DFT results

When BaCaYCuTeSe3 in Cmc2_1, orthorhombic is calculated with r2SCAN+rVV10, the compression modulus is 53 GPa.